Ga<sub>2</sub>Al<sub>3</sub>P<sub>3</sub>As<sub>2</sub> [R3m, no. 160] (+1% isotropic strain within the (0001) plane) was studied in r²SCAN, where its cell volume per atom equals 22 Å3/atom.

YPt<sub>3</sub>P [P4mm, no. 99] (-3% biaxial strain parallel to (001), zero out-of-plane strain) was studied in PET-MAD-S 1.6 (machine-learned potential) (remark: without LO-TO splitting), where its maximum zone-center phonon frequency (no LO-TO splitting) equals 479 cm^-1.

fergusonite LaNbO<sub>4</sub> (-1% isotropic strain within the (010) plane) was studied in GGA-PBEsol, where its lowest q = 0 optical phonon frequency ν<sub>opt</sub> (minus sign if imaginary) equals 111.8 cm^-1, its direction-averaged optical dielectric constant equals 4.945 and its long-wavelength refractive index n<sub>∞</sub> averaged over polarisation directions equals 2.224. Experiment gives unstrained LaNbO4 (C2/c) a refractive index of 2.2 (at 589 nm, greatest principal value).

Within HSE, LaAu<sub>4</sub>Pd [F-43m, no. 216] is found to have a formation energy of -0.6 eV atom⁻¹.

Within GGA-PBEsol, chalcopyrite CuGaS<sub>2</sub> is found to have a lowest q = 0 optical phonon frequency ν<sub>opt</sub> (minus sign if imaginary) of 81.36 cm^-1.

Ag<sub>2</sub>CdGeSeTe<sub>3</sub> [Cm, no. 8] was studied in B3PW91, where its computed lowest direct band-gap energy E<sub>dir</sub> equals 0.835 eV.

stannite Cu<sub>2</sub>ZnSiS<sub>4</sub> [I-42m, no. 121] was studied in HISS, where its computed lowest direct band-gap energy E<sub>dir</sub> equals 3.122 eV. Experiment gives Cu2ZnSiS4 (wurtz-stannite, Pmn21) a smallest direct gap of 3.39 eV (single crystal, E perpendicular to c, extrapolated to 0 K, piezoreflectance).

In<sub>4</sub>PSb<sub>3</sub> [R3m, no. 160] (-4.5% isotropic strain within the (0001) plane) was studied in r²SCAN, where its (0001) out-of-plane strain equals 2.788 %.

Within GGA-PBEsol, Al<sub>3</sub>NAs<sub>2</sub> [I-4m2, no. 119] (+1.5% strain along [110], no Poisson relaxation) is found to have a strain energy of 2.000 meV atom⁻¹ and a uniaxial stress (+ tensile, − compressive) of 2.456 GPa.

Tl<sub>2</sub>ZnF<sub>4</sub> [I4/mmm, no. 139] was studied in rev-vdW-DF2, where its computed VBM–CBM gap equals 3.6 eV.

Na2InAlS4 [I-4] was studied in r²SCAN, where its formation energy equals -1.3 eV atom⁻¹.

Within SOGGA11, Y<sub>4</sub>Si<sub>3</sub>GeO<sub>14</sub> [Pm, no. 6] (remark: doubtful) is found to have a m<sub>h</sub>* (harmonic average over directions) of 5.855 m0.

Within GGA-PBEsol, FrLiS [Cmcm] (remark: without LO-TO splitting) is found to have a maximum zone-center phonon frequency (no LO-TO splitting) of 670 cm^-1.

Within r²SCAN, Sc<sub>3</sub>AlN<sub>4</sub> [Pm-3m, no. 221] (pressure: 6 GPa) is found to have a lowest q = 0 optical phonon frequency ν<sub>opt</sub> (minus sign if imaginary) of -78.42 cm^-1.

Ni<sub>2</sub>AuCd [P4/mmm, no. 123] (+1% strain applied along the [100] axis) was studied in r²SCAN, where its lowest q = 0 optical phonon frequency ν<sub>opt</sub> (minus sign if imaginary) equals 81.26 cm^-1.

Within GGA-PBEsol, MgCd<sub>4</sub>SSe<sub>4</sub> [R3m, no. 160] is found to have a lowest q = 0 optical phonon frequency ν<sub>opt</sub> (minus sign if imaginary) of 24.17 cm^-1.